Computed values

compound	system	theory	remark	result
ZrO2 (polar orthorhombic, No. 29) doped with Ge and Ce on 3.12% and 3.12% of the cation sites respectively	no applied stress, random alloy modelled by one Zr30GeCeO64 SQS, single-domain, axis convention: 1 the longest axis, 3 parallel to P on the fluorite-referenced branch	LDA	not checked against measurements	piezoelectric tensor component d33 -3.7 pm/V; piezoelectric tensor component d31 -0.9 pm/V; piezoelectric tensor component d32 -3.0 pm/V; piezoelectric tensor component d15 -1.8 pm/V; piezoelectric tensor component d24 10.5 pm/V; d33,f of a substrate-clamped film along the c axis -5.11 pm/V
ZrO2 (polar orthorhombic, No. 29) doped with Si and Ce on 3.12% and 3.12% of the cation sites respectively	no applied stress, random alloy modelled by one Zr30SiCeO64 SQS, single-domain, axis convention: 1 the longest axis, 3 parallel to P on the fluorite-referenced branch	HSE06	not checked against measurements; uncertain, as one strain is very soft	piezoelectric tensor component d33 -2.1 pm/V; piezoelectric tensor component d31 -6.1 pm/V; piezoelectric tensor component d32 -2.6 pm/V; piezoelectric tensor component d15 -7.7 pm/V; piezoelectric tensor component d24 11.1 pm/V